First-principles data

Q: What does DFT-r2SCAN give for the (11-20) face of Pt2La2SbP (P3m1) (film thickness 4.4 Å)?
A: The conduction band minimum below the vacuum level is 2.9 eV.

Q: What does rev-vdW-DF2 give for MoOI4 (P1)?
A: The electronic DOS in a window of about ±0.4 eV centered on the Fermi energy is 0.571 states/eV per atom.